Simulation summary

- LiPaMoO4 (C2/m): r2SCAN+U energy of formation -2.7 eV/atom
- Cl₆Na₃Tm (R3̄): r2SCAN+rVV10 energy of formation -2.4 eV/atom
- C₁₁H₈BrN₃O (P1̄): r2SCAN+rVV10 energy of formation -0.1 eV/atom
- AlLaPt (Pnma): r2SCAN meta-GGA energy of formation -1.1 eV/atom